Computed values

Within r2SCAN meta-GGA, Al2S2Te in I4_1md (remark: doubtful: two programs disagree under PBEsol) is found to have a cell volume per atom of 25.8 Å3/atom.